With DD-PBE0 on HSE06 geometries, we obtain for a magnesium-for-silicon substitution in beta-carborundum (3C polytype, charge 0, spin 1, about C3v symmetry, nucleus: C with 3 Si at 1.82 Å and 1 Mg at 2.04 Å, 3.44 Å from the atom with the most spin) an isotropic ¹³C hyperfine coupling constant of -2.37 MHz, a ¹³C anisotropic hyperfine parameter b (A∥ = a + 2b) of -0.45 MHz and a Voronoi atomic spin population ρ of 0.013 electrons.